[DFT (PBEsol)] Lu10CuAu in I4/mmm (remark: without LO-TO splitting): highest phonon wavenumber at q = 0 (without LO–TO splitting) = 118 cm⁻¹